Simulation summary

crystal; symmetry; system; functional; remark; result
Ta₆GeSi; #200; +0.5% biaxial strain in the (110) plane; r2SCAN meta-GGA; -; density of states within about 0.2 eV of the Fermi energy 0.973 states/eV per atom
Sc2InBN4; R-3m; -; PET-OMAD-S (machine-learned potential); -; heat of formation -0.6 eV atom⁻¹
TiSiN2O; Cc; -1% uniaxial strain along [001]; HSEsol; -; calculated minimum vertical band gap 3.789 eV
PtSSe; -; two-dimensional structure; r2SCAN meta-GGA; doubtful; E_vac − E_VBM 5.9 eV
YNiPdAl₃; #194; -; DFT (PBEsol); -; density of states within about 0.4 eV of the Fermi energy 0.462 states/eV per atom
tin(II) oxide; -; two-dimensional structure, +2% uniaxial strain in its plane, at right angles to a shortest lattice vector; DFT (PBEsol); -; electron affinity χ 3.0 eV
Cr₂CoPd; #123; -; DFT-LDA; doubtful; "density of states within about 0.2 eV of the Fermi energy 1.235 states/eV per atom; mean Fermi speed 2.322 10⁵ m/s"
LuIn₂Ge; #123; -; PET-MAD-S 1.6 (machine-learned potential); without LO-TO splitting; highest-frequency Γ mode without LO–TO splitting 155 cm-1
VTa2NbO8; Cmm2; -; DFT (PBEsol); -; d_max from O to its first coordination shell 2.107 angstrom
MoN; P63/mmc; -1.5% biaxial strain in the (0001) plane; DFT (PBE); -; perpendicular strain ε⊥ along the (0001) normal 0.842 %
BiYO₂Te; #107; -; PBE+D3(BJ); -; "lowest ω_opt(Γ) (< 0 if imaginary) 63.84 cm-1; average ε∞ 11.21"
TaVN; #156; on the lattice of TaNbN; DFT-LDA; -; calculated band gap 0.0 eV